Simulation summary

RaPt (space group Fm-3m) was studied in HSE06, where its calculated bandgap energy equals 0.00 eV. FrKAu₂Cl₆ (space group I4̄m2, #119) was studied in HSEsol, where its calculated bandgap energy equals 1.47 eV.